| Crystal | Case | Theory | Remark | Energy of the proposed path's top above the adsorbed reactant [eV] |
|---|---|---|---|---|
| reaction RhCl(CO)2* → RhCl(CO)* + CO* on Si-terminated MnP-type RhSi(011) (axes b < a < c) precovered with 7.6 CH3 per nm² | lateral cell area: 1.58 nm² | optB88-vdW//rev-vdW-DF2 | the same calculation in rev-vdW-DF2 missed its lab check on clean surfaces' barriers; the surface itself rearranges; the layer rearranges into a higher form than its reference, and a lower one may exist; the search may have missed a lower arrangement of the layer; the barrier may be far too high, as the top wasn't joined to the reactant; no saddle, as the path falls straight to the products | 0.42 |